Computed values

amorphous Ta2O5 film surface with an areal OH density of 4.7/nm², reaction O-H* + hexyne → O-(hexyne·H)* (hexyne = 3-hexyne), 1.27 nm² cell, gas at 10 Pa by transition-state theory on rev-vdW-DF2//r2SCAN+rVV10 (remark: this method missed its lab check on sticking probabilities; a lower path may exist; one patch of a glass that a learned potential made; the saddle may be that of another motion; the slab has a lower form) -> log10 of the net rate per site in s⁻¹, ignoring competing reactions (150 °C) -8.3, log10 of the net rate per site in s⁻¹, ignoring competing reactions (250 °C) -7.0, log10 of the net rate per site in s⁻¹, ignoring competing reactions (350 °C) -6.1, log10 of the net rate per site in s⁻¹, ignoring competing reactions (450 °C) -5.4
β-Si3N4(0001) with 6.0 × 10¹⁴ cm⁻² OH and 6.0 × 10¹⁴ cm⁻² NH, reaction O-H* + MoO2(acac)2 → O-MoO2(acac)* + Hacac (MoO2(acac)2 = bis(acetylacetonato)dioxomolybdenum), 1.50 nm² cell, gas at 10 Pa by transition-state theory on HSE06-D3(BJ)//r2SCAN+rVV10 (remark: r2SCAN+rVV10 missed its lab check on sticking probabilities; the slab has a lower form) -> log10 of the net rate per site in s⁻¹, ignoring competing reactions (150 °C) 3.6, log10 of the net rate per site in s⁻¹, ignoring competing reactions (250 °C) 3.3, log10 of the net rate per site in s⁻¹, ignoring competing reactions (350 °C) 2.3, log10 of the net rate per site in s⁻¹, ignoring competing reactions (450 °C) 1.6
pristine TiN(100), reaction [C5H4N]* + MoO2Cl2 → Cl* + [C5H4N]MoO2Cl* at a full inhibitor layer of pyridine (bound by pyridine → C5H4N* + ½ H2; 4.5 per nm²), 1.78 nm² cell, gas at 10 Pa by transition-state theory on rev-vdW-DF2//r2SCAN+rVV10 (remark: not checked against measurements; from a constrained structure, not a true saddle; the adsorbed precursor is ionized, so this holds only at about one per cell; the product can fall back, so it assumes a further step that takes 1 s; the top may be a constrained point on the way into the layer; with estimated vibrations) -> log10 of the net rate per site in s⁻¹, ignoring competing reactions (250 °C) -23.6, log10 of the net rate per site in s⁻¹, ignoring competing reactions (400 °C) -21.5, log10 of the net rate per site in s⁻¹, ignoring competing reactions (550 °C) -20.2
Cu (111), bare, reaction Hf(NMe2)4 → C8H23HfN4* + H* (by C-H scission; Hf(NMe2)4 = tetrakis(dimethylamido)hafnium) at a full inhibitor layer of thiophene (bound by thiophene → C4H3S* + ½ H2; 4.7 per nm²), less one molecule per cell,, 1.48 nm² cell, gas at 10 Pa by transition-state theory on optB88-vdW//r2SCAN+rVV10 (remark: not checked against measurements; a product has no bond to the surface, and might desorb; assumes that the H is carried off; with estimated vibrations) -> log10 of the net rate per site in s⁻¹, ignoring competing reactions (150 °C) -8.8, log10 of the net rate per site in s⁻¹, ignoring competing reactions (250 °C) -8.2, log10 of the net rate per site in s⁻¹, ignoring competing reactions (350 °C) -7.7